Computed values

Within GGA-PBE, a Zn dopant on a Co site in InCoO₃ [P6₃/mmc, hexagonal] (1-in-6 replacement) is found to have a substitution energy E_sub of -0.81 eV.

A Pt dopant on a Cu site in Cu₂Al₃ [P3̄m1, trigonal] (1-in-12 replacement) was studied in r²SCAN, where its substitution energy E_sub equals -2.40 eV.